hexagonal diamond (C) by GGA-PBEsol -> min. optical phonon freq. at Γ (imag. as negative) 521.9 cm^-1
Sn$_{3}$SiC$_{4}$ (space group No. 215) by GGA-PBE -> min. optical phonon freq. at Γ (imag. as negative) 138.3 cm^-1, average ε$_{∞}$ 9.490, directionally averaged long-wavelength refractive index 3.081, birefringence (n$_{e}$ − n$_{o}$) 0.000
Pt2Si (space group I4/mmm), +0.8% biaxial strain in the (110) plane by PET-MAD-S 1.6 (machine-learned potential) -> min. optical phonon freq. at Γ (imag. as negative) 145.8 cm^-1
Mg$_{3}$HgS$_{3}$Se (space group No. 156) by PET-OMat-S (machine-learned potential) -> min. optical phonon freq. at Γ (imag. as negative) 33.37 cm^-1